First-principles data

Calculations on Rb2PtC4N4 (space group C2/c) with HSEsol yield a calculated widest gap in the density of states around E_F of 3.423 eV and a calculated energy gap between occupied and unoccupied states of 3.423 eV.